Simulation summary

## S at the bcc Mo Σ5 (210)[001] symmetric tilt GB, one solute per 0.89 nm² of boundary area
r2SCAN meta-GGA results
remark: this method missed its lab check
segregation energy at the preferred site with respect to the substitutional position in bulk Mo (negative = exothermic): -2.70 eV